Computed values

Calculations on Mn$_{2}$VS$_{4}$ in No. 65 with r2SCAN+rVV10 yield a heat of formation of -1.08 eV atom⁻¹.
Calculations on GdIn$_{3}$O$_{6}$ in No. 13 with DFT (r2SCAN) yield a V/N of 13.8 Å³ per atom.
With DFT (r2SCAN), we obtain for ScTi7Fe8 in Pm-3m a ρ$_{calc}$ of 6.64 g cm⁻³, a ΔE vs. competing phases of 41 meV atom⁻¹, a cohesive energy E$_{c}$ of 4.81 eV atom⁻¹ and a total DOS at the Fermi energy of 0.20 per eV per atom.
With r2SCAN+rVV10, we obtain for LaBiO$_{2}$ in No. 11 a heat of formation of -2.48 eV atom⁻¹.